{"compound": "(101)-oriented alpha-cristobalite SiO₂ with a silanol number of 4.9 OH/nm2 (all single silanols)", "system": "reaction O-Ge(OMe)3* + H2O → O-Ge(OH)(OMe)2* + MeOH (co-reactant's ligand exchange; following O-H* + Ge(OMe)4 → O-Ge(OMe)3* + MeOH; the grafted Ge is bonded to one O of the surface), slab area 1.63 nm² per cell", "method": "HSE06-D3(BJ)//r2SCAN+rVV10 with a ωB97M-V cluster correction", "remark": "not checked against measurements", "adsorption energy before reaction (negative if bound) [eV]": -0.75, "reaction energy (from the separated reactants to the separated products) [eV]": 0.15, "reaction energy (from the separated reactants to the adsorbed products, before desorption) [eV]": -0.61, "desorption energy of the gaseous product [eV]": 0.76}